DFT results

Formula  Symmetry  Case  Method  Remark  Result
Ru/Pd(111) (single adatom)  -  -  PBEsol  -  distance to the closest Pd atom at the transition state for the easiest surface hop 2.38 Å; vertical distance above the clean surface's outermost atom at the saddle of the minimum-barrier hop 1.71 Å; Bader charge at the transition state for the most favourable hop 0.34 e; adatom local spin magnetic moment, magnitude, by Hirshfeld analysis at the saddle of the minimum-barrier hop 2.62 μ_B
dissociative attachment process e + OsOF → F + OsO⁻ in the gas phase  -  -  ωB97M-V//ωB97X-D3(BJ)  not checked against measurements  thermochemical onset at 0 K 3.44 eV
low-density a-InGaZnO$_{4}$ model with ρ = 5.53 g·cm⁻³  -  O atom (neighbours Ga at 1.80 Å (which has 4 O), In at 2.09 Å (5 O), In at 2.23 Å (6 O); 2.73 Å from the defect) at an O vacancy holding two H (charge 0; as two H on metals; the missing O was bonded to 2 In and 1 Zn; nearest metals In at 2.0 Å, Zn at 2.1 Å, In at 2.1 Å, Zn at 3.6 Å and Zn at 3.6 Å)  r²SCAN ΔSCF  not checked against measurements; a learned potential made the glass  O 1s XPS binding energy shift vs. the mean over O atoms in the defect-free film -0.27 eV
gaseous InF2I  -  name: difluoroiodoindium  ωB97M-V without VV10//ωB97X-D3(BJ)  not checked against measurements  static electronic polarizability (α$_{xx}$ + α$_{yy}$ + α$_{zz}$)/3 9.81 Å^3
a-GaZnO (Ga:Zn = 2:1)  -  Ga atom (bonded to 4 O; 3.73 Å from the defect) at an O vacancy holding two H (charge 0; as two H on metals; the missing O was bonded to 3 Ga; nearest metals Ga at 1.6 Å, Ga at 2.2 Å, Ga at 3.1 Å, Zn at 3.2 Å and Ga at 3.3 Å)  r2SCAN  such values missed their lab check; a learned potential made the glass  nuclear quadrupole coupling constant C_Q of ⁷¹Ga 23.2 MHz; asymmetry η$_{Q}$ of the quadrupole coupling tensor 0.42
dissociative ionization channel e⁻ + FeI$_{2}$(CO)$_{3}$ → FeI$_{2}$(CO)$_{2}$⁺ + CO + 2e⁻ (gas phase, rearranged cation)  -  -  ωB97M-V//ωB97X-D3(BJ)  not checked against measurements; a ground state's spin is unsure; spin-contaminated  thermochemical onset at 0 K 8.80 eV
gas-phase dissociation SnMe2Et → SnMe2 + C2H5  -  -  CCSD(T)//ωB97X-D3(BJ)  not checked against measurements  bond dissociation energy (BDE) at 0 K 1.49 eV
a-SiO$_{2}$, surface OH number density = 4.1 per nm²  -  etch step (*O)3Si(OH) + HF(g) → (*O)2SiF(OH) + *OH (HF breaking the Si-O back bond, with a neighbouring group of the surface as the proton's relay), initial first coordination shell of one Si: four O neighbors at 1.60, 1.63, 1.64, 1.64 Å, in-plane cell area 1.45 nm²  r²SCAN+rVV10  this method missed its lab check on barriers; a higher saddle may lie on the way; a lower path may exist; one patch of a glass that a learned potential made; one site of one small amorphous model; the saddle covers only a later part of the step; the surface is metastable, as it has a lower form  activation energy from the adsorbed state 2.33 eV; transition state energy with respect to the separated reactants 1.67 eV
magnesium-doped tetragonal ZrO$_{2}$ (space group P42/nmc) with Mg on 6.25% of its cation sites and compensating vacancies on 3.12% of its O sites  -  zero external stress, random alloy modelled by one Zr$_{30}$Mg$_{2}$O$_{62}$ SQS  HSE06 on r²SCAN+rVV10 geometries  not checked against measurements  highest occupied energy level vs. that of the polar Pca2_1 polymorph, aligned on the anions -0.21 eV; CBM relative to the polar Pca21 phase's CBM, anion-aligned 0.20 eV
amorphous multicomponent oxide with In, Ga and Zn cations in a mole ratio of 4:2:3  -  O atom (bonded to 1 In, 2 Ga and 1 Zn at 1.93 to 2.22 Å), defect-free, melt-quenched sample 1  r²SCAN with semicore states  such values missed their lab check; a learned potential made the glass  nuclear quadrupole coupling constant C_Q of ¹⁷O -2.30 MHz
surface reaction SiClN(CH$_{3}$)$_{2}$_ads → SiN(CH$_{3}$)$_{2}$_ads + Cl_ads on NiSi(111), Ni/Si termination  -  -  rev-vdW-DF2  not checked against measurements; the surface itself rearranges  surface reaction energy ΔE, each adsorbate in its own cell -0.33 eV
BaSn  Cmcm, orthorhombic  relaxed using the r2SCAN functional, c the shortest axis and b the longest  HSE06 + Boltzmann transport with a constant mean free path  not checked against measurements  Δρ$_{⊥}$/ρ$_{0}$ (orbital, averaged over three axes, Bλ = 100 T·nm) 2.1 %; Δρ$_{⊥}$/ρ$_{0}$ (orbital, averaged over three axes, Bλ = 1000 T·nm) 110 %; relative resistivity change from orbital motion in a longitudinal magnetic field, averaged over three axes at Bℓ = 100 T nm 0.28 %; relative resistivity change from orbital motion in a longitudinal magnetic field, averaged over three axes at Bℓ = 1000 T nm 5.2 %
SiH$_{3}$OC(CF$_{3}$)(CHC(CF$_{3}$)(O)) on Ir(211)  -  -  RPBE//rev-vdW-DF2  the same calculation in rev-vdW-DF2 missed its lab check; some starts fell apart, so it may be short-lived  binding energy to the surface (negative if bound) -0.75 eV; formation energy against H$_{2}$O(g), CH$_{4}$(g), SiH$_{4}$(g), HF(g) and H$_{2}$(g) 10.56 eV
unsupported 4-cation-layer (010) slab cleaved from ferroelectric o-Hf$_{0.5}$Zr$_{0.5}$O$_{2}$ (Pca21)  -  polar along c, Hf and Zr ordered in alternate layers, after adsorption of 2 H$_{2}$O on each face of the 27 Å² cell  one-shot HSE06 on r²SCAN+rVV10 orbitals and geometries  this method missed its lab check; sensitive to the arrangement of H; the k-mesh can miss a band edge  average bulk-referenced IP of the two surfaces 7.75 eV
monoclinic HfO2  P21/c  interstitial Sn, in the lowest form on its migration path  PBEsol  not checked against measurements  relaxation volume of the defect with charge 0 20.3 Å^3
clean Cu(111)  -  ordered monolayer of the phosphonic acid C8H19O3P (R-PO(OH)2 → RPO3* + H2, R = octyl), coverage 4.55 molecules nm⁻², 1 per surface cell  optB88-vdW on rev-vdW-DF2 geometries  not checked against measurements  SAM formation energy per molecule vs the unfunctionalized surface and gas-phase precursor (negative if exothermic) -1.67 eV